Simulation summary

Compound  Case  Functional  Remark  Result
gas-phase reaction SnH3Br → SnH3 + Br  -  a collision-limit estimate on CCSD(T)//PBE0-D3(BJ)  not checked against measurements  common logarithm of an upper bound on the high-pressure-limit rate constant in s⁻¹ at 200 °C -20.2; common logarithm of an upper bound on the high-pressure-limit rate constant in s⁻¹ at 300 °C -13.8; common logarithm of an upper bound on the high-pressure-limit rate constant in s⁻¹ at 400 °C -9.4
amorphous In-Ga oxide (In:Ga = 1:2)  O atom (bonded to 1 In and 3 Ga; 3.04 Å from the defect) at an O vacancy (charge 0; the missing O was bonded to 1 In and 3 Ga; nearest metals In at 1.8 Å, Ga at 1.9 Å, Ga at 2.3 Å, Ga at 2.3 Å and Ga at 3.2 Å)  r²SCAN  not checked against measurements; a learned potential made the glass; with the core hole its sign may differ  initial-state O 1s binding energy relative to the average for oxygen in the defect-free film -0.08 eV; O 1s BE shift (initial state only, same atom, defective minus pristine) 0.01 eV
pristine Ru(0001)  reaction [C4H7O]* + Ru(chd)(CO)3 → [C4H7O]Ru(chd)(CO)2* + CO (Ru(chd)(CO)3 = tricarbonyl(1,3-cyclohexadiene)ruthenium) at a full inhibitor layer of butanal (bound by butanal → C4H7O* + ½ H2; 3.8 per nm²), 1.57 nm² supercell  r2SCAN+rVV10  not checked against measurements; an unconfirmed saddle  energy of the transition state with respect to the separated reactants 1.86 eV; barrier height measured from the adsorbed state 2.62 eV
4H-SiC  point defect Irᵢ, net magnetization 1 μB (q = +2), 0 μB (q = +1), metastable geometry for q = +1  HSE06  one charge is never the lowest (negative U); a lower electronic state was found; such values missed their lab check  PL band width W(0 K) for electron capture by the +2 state 0.30 eV; spectral width of the emission at T = 0 K (h⁺ capture, initial q = +1) 0.35 eV